Simulation summary

| formula | space group | system | functional | remark | result |
|---|---|---|---|---|---|
| HF2⁻ attack on a VO(OH)2-OVO(OH)2 cluster representing V2O5 with V–O bond rupture in aqueous medium | - | 3 further explicit waters, etchant at 1 mol/L, a path on which the metal first binds the new group | r²SCAN-D4/SMD//B3LYP-D4 | this method missed its lab check; includes the metal's uptake of water; the metal may hold too few waters; forms with a further bridge, which can be much lower, were left out | ΔG of the product complex vs. separated reactants (25 °C) -12.0 kJ mol⁻¹ |
| non-crystalline Al2O3 with 7.2 surface OH groups per square nanometer | - | HfCl4 adsorbed on a full inhibitor layer of acetic acid (bound by AcOH + OH* → C2H3O2* + H2O; 5.4 per nm²), 1.11 nm² cell | ωB97M-V//r²SCAN+rVV10 | not checked against measurements; includes a rearrangement of the surface; one patch of a glass that a learned potential made; the reference layer relaxed to a lower form; the slab has a lower form | energy change on adsorption of the intact molecule (negative if bound) -2.04 eV |
| aniline adsorbed on bare α-quartz SiO2(0001), closed by siloxane bridges | - | coverage 0.70 per nm², intact | ωB97M-V//r²SCAN+rVV10 | not checked against measurements | electronic adsorption energy ΔE_ads, exothermic negative -0.59 eV |
| c-Si | - | gallium-platinum pair (Ga_Si–Pt_Si), net spin 1 μB at charge 0 and 0 μB at charge -1 | DFT-r2SCAN | the spin is unsure; this method missed its lab check | acceptor level (-1/0) above E_v 0.61 eV; acceptor level (-1/0) below E_c 0.16 eV |
| iridium–platinum neutral-atom pair in isolation | - | lowest electronic state found, positive if the Pt end is positive | scalar-relativistic r²SCAN | - | dipole moment at R = 1.6 Å -0.05 D; dipole moment at R = 1.8 Å 0.06 D; dipole moment at R = 2 Å -0.07 D; dipole moment at R = 2.2 Å -0.50 D |
| wurtzite GaN with Ti on 18.8% of the cation sites and compensating vacancies on 6.25% of the cation sites | - | stress-free, one quasi-random Ga36Ti9N48 cell, lowest unconstrained path found for polarization reversal in 48 formula units | HSE06 on r²SCAN+rVV10 geometries | not checked against measurements | ferroelectric switching barrier 90.8 meV per formula unit |
| non-crystalline HfO2 with 6.7 surface OH groups per square nanometer | - | reaction O-H* + HfCpCl3 → O-Hf(C5H5)Cl2* + HCl (HfCpCl3 = trichloro(cyclopentadienyl)hafnium) at a full inhibitor layer of bis(dimethylamino)dimethylsilane (bound by SiMe2(NMe2)2 + H* → SiC4H12N* + C2H7N; 1.7 per nm²), less one molecule per cell,, 1.19 nm² cell, gas at 10 Pa | transition-state theory on rev-vdW-DF2//r²SCAN+rVV10 | not checked against measurements; from a constrained structure, not a true saddle; one patch of a glass that a learned potential made; with estimated vibrations | log10 k_fwd (k_fwd in s⁻¹, adsorbed reactant) at 250 °C 9.3 |
| InGaZnO4 | P2/m | W on In's site next to interstitial O, with its cations ordered, in its lowest form at each charge | DFT-HSE06 | not checked against measurements | formation enthalpy change ΔH_f of the defect (q = +3, E_F = E_VBM) at -1.5% hydrostatic volumetric strain 259 meV; formation enthalpy change ΔH_f of the defect (q = +3, E_F = E_VBM) at +1.5% hydrostatic volumetric strain -264 meV; E_form(ε_biax = -2%) − E_form(ε_biax = 0), (001) plane, q = +3, E_F = E_V -477 meV; E_form(ε_biax = +2%) − E_form(ε_biax = 0), (001) plane, q = +3, E_F = E_V 437 meV; formation energy relative to the unstrained crystal at -1% strain under [100] uniaxial stress, charge +3, Fermi energy at the valence band edge -2 meV; formation energy relative to the unstrained crystal at +1% strain under [100] uniaxial stress, charge +3, Fermi energy at the valence band edge 3 meV |
| homogeneous gas reaction PtCl2(CO)2 + SiCl3 → PtCl(CO)2 + SiCl4 (abstraction route) | - | - | transition-state theory with Eckart tunneling on ωB97M-V//ωB97X-D3(BJ) | not checked against measurements; overstated, as the saddle lies below the reactants; strong spin-orbit coupling is left out | log10 k at 100 °C (high-pressure limit, k in cm³ molecule⁻¹ s⁻¹) -9.6; log10 k at 200 °C (high-pressure limit, k in cm³ molecule⁻¹ s⁻¹) -9.7; log10 k at 300 °C (high-pressure limit, k in cm³ molecule⁻¹ s⁻¹) -10.3; log10 k at 400 °C (high-pressure limit, k in cm³ molecule⁻¹ s⁻¹) -10.9 |
| P-4m2 Si3Ge with 7.5×10²⁰ Al atoms/cm³ occupying 2.08% of the Si positions | - | ordered alloy, periodic array of neutral dopants, site beside 2 Si and 2 Ge, at the undoped r2SCAN lattice, site symmetry mm2, no spin-orbit coupling | TASK on r²SCAN geometries | the same calculation in HSE06 missed its lab check; another form is close in energy, and other methods may prefer it | hole optical mass from rigid-band filling of the pure host to the same carrier concentration 0.315 mₑ; unscreened plasmon energy of the undoped host at matched hole density in the rigid-band approximation (RBA) 1.82 eV |
| SiO2 on the polar faces of 4H-SiC | - | Si atom (bonded to 2 O at 1.61 to 1.68 Å and 1 C at 1.88 Å; 1.5 Å from the defect's centre; 1.1 Å into the amorphous SiO2 from the interface at the C face (000-1) of 4H-SiC) at an O vacancy (charge 0; 1.7 Å into the amorphous SiO2 from the interface at the C face (000-1) of 4H-SiC) in a stack | DFT-HSE06 | one small model of the interface | q_IAO(Si) in the ground state 1.24 e |
| amorphous InGaZnO_x (In/Ga/Zn molar ratio 1/1/2) | - | Ga atom (with a share of the trapped electrons; neighbours O at 1.87, 1.87, 2.16 and 2.34 Å; nearest metal Ga at 2.68 Å; 1.59 Å from the defect) at an O vacancy (charge 0; the missing O was bonded to 2 Ga and 1 Zn; nearest metals Ga at 1.6 Å, Ga at 1.6 Å, Zn at 2.4 Å, Zn at 3.2 Å and Zn at 3.6 Å) | HSE06 ΔSCF on r²SCAN geometries | not checked against measurements; a learned potential made the glass | Ga 2p core-level binding energy shift relative to the Ga average in the defect-free film -0.18 eV |
| amorphous InGaZnO_x (In/Ga/Zn molar ratio 10/1/1) | - | In atom (bonded to 6 O at 2.18 to 2.30 Å), defect-free, quenched sample 4 | LAK on r²SCAN geometries | such values missed their lab check, which had only other elements; a learned potential made the glass | ¹¹⁵In quadrupolar coupling constant C_Q 186 MHz |
| clean tungsten (110) surface | - | SiH3(NSi2H6) adsorbed on a full inhibitor layer of aniline (bound by aniline → C6H6N* + ½ H2; 2.0 per nm²), less one molecule per cell,, 1.48 nm² cell | transition-state theory on optB88-vdW//r²SCAN+rVV10 | not checked against measurements; with estimated vibrations | Arrhenius activation energy of molecular desorption at 250 °C 4.99 eV; log10 of the rate constant for non-dissociative desorption in s⁻¹ at 150 °C -38.0; log10 of the rate constant for non-dissociative desorption in s⁻¹ at 250 °C -26.6; log10 of the rate constant for non-dissociative desorption in s⁻¹ at 350 °C -18.9 |
| aqueous cleavage of the Ga-N bond of [Ga(OH)3-NH2]⁻ (a cluster model of GaN in an alkali) by F⁻ | - | 3 further explicit waters, etchant at 1 mol/L, a path on which the metal first binds the new group | PBE0-D3(BJ)/SMD//B3LYP-D4 | this method missed its lab check; the change with temperature is unreliable; continuum solvation is poor at so high a charge; the metal has fewer neighbors than in many solids, so may react far more easily than its film; the metal may hold too few waters; ωB97M-V's barriers on metals are below measured ones | log10 of the pseudo-first-order Eyring rate constant per bond in s⁻¹ at 80 °C and 1 mol/L etchant 4.6 |
| amorphous InGaZnO_x (In/Ga/Zn molar ratio 2/2/1) | - | In atom (bonded to 6 O at 2.05 to 2.60 Å), defect-free, quenched sample 3 | DFT-r2SCAN | such values missed their lab check, which had only other elements; a learned potential made the glass | ¹¹⁵In quadrupolar coupling constant C_Q -265 MHz; EFG asymmetry parameter η 0.65 |
| one Cd atom on a perfect, vacancy-free 1H-MoSe2 ML sheet (freestanding) | - | at the transition state for passing through | r²SCAN+rVV10 | - | magnitude of z relative to the sheet midplane 0.78 Å; net Bader charge of Cd 0.51 e; Hirshfeld-partitioned spin magnetization on Cd 0.03 μ_B; N↑ − N↓ 0 μ_B; minimum Cd–Se separation 2.40 Å; minimum Cd–Mo separation 2.62 Å |
| the reaction CH3CH2CH3* → CH3CH2CH2* + H* on Al/Rh-terminated RhAl(110) | - | - | RPBE//rev-vdW-DF2 | the reactant is unbound in this method, so this means little | E_a from the adsorbed reactant 1.07 eV |
| an O vacancy near the interface of amorphous SiO2 on amorphous InGaZnO4 (model 2) | - | 2.1 Å into the amorphous InGaZnO4 from interface 2, at a site bonded to 1 Ga + 2 In + 1 Zn | TASK | one site in one model; one charge is only metastable; not converged with the cell's size; a charge may be bound only by the small cell; a lower structure may be missing; the same calculation in HSE06 missed its lab check | (+2/+1) charge transition level above the a-InGaZnO4 VBM 3.75 eV |
| reaction CO* → C* + O* on Sc/Si-terminated ScSi(010) (axes c < a < b) | - | - | harmonic transition-state theory on rev-vdW-DF2 | this method missed its lab check on barriers; the program warned about an electronic state | log10(k_1/s⁻¹), forward step, T = 200 °C 6.0; log10(k_1/s⁻¹), forward step, T = 300 °C 7.2; log10(k_1/s⁻¹), forward step, T = 400 °C 8.0; log10 k_b (s⁻¹ per site, unit coverages) at 300 °C 3.9; log10 γ at 300 °C, γ = reaction probability per gas-surface collision 0.0 |
| CH3C(C)CCCH3* → 2 CH3CC* on Ru(10-11) | - | - | optB88-vdW//rev-vdW-DF2 | not checked against measurements | Δ_rE for separately adsorbed species -0.37 eV |
| Al3Ti | I4/mmm | Ti on Al's site, the 4d Al site, D022 structure | r²SCAN + defect scattering theory | not checked against measurements | isotropic average of the dilute-limit defect resistivity per at.% 27.3 μΩ cm per at.%; specific residual resistivity along the a axis (dilute limit) 26.6 μΩ cm per at.%; specific residual resistivity along the c axis (dilute limit) 28.6 μΩ cm per at.% |
| reaction Ni(Me-amd)2* + H* → Ni(Me-amd)* + HMe-amd* on Ni-terminated δ-Ni2Si(100) (axes b < a < c) | - | HMe-amd: N,N'-dimethylacetamidine, Me-amd: N,N'-dimethylacetamidinate | rev-vdW-DF2 | the saddle is only one stage's, and another may be higher; the barrier may be far too high, as the path may not begin at the reactant's lowest pose; DFT didn't follow the whole path | Ni-N separation at the saddle point for the dissociating bond 1.96 Å; N–H distance in the transition state, forming bond 1.43 Å; magnitude of the imaginary vibrational wavenumber at the saddle point, slab kept rigid 919 cm-1; Bader charge on the adsorbate in the transition state (net) -0.40 e; zero-point energy contribution to the forward activation barrier -0.05 eV |
| tetragonal MgHg2 | I4/mmm | r2SCAN structure | DFT-HSE06 | - | ρλ along the a axis at constant λ 11.4 ×10⁻¹⁶ Ω m²; ρλ along the c axis at constant λ 17.1 ×10⁻¹⁶ Ω m²; ρλ (constant λ, from direction-averaged σ) 12.8 ×10⁻¹⁶ Ω m² |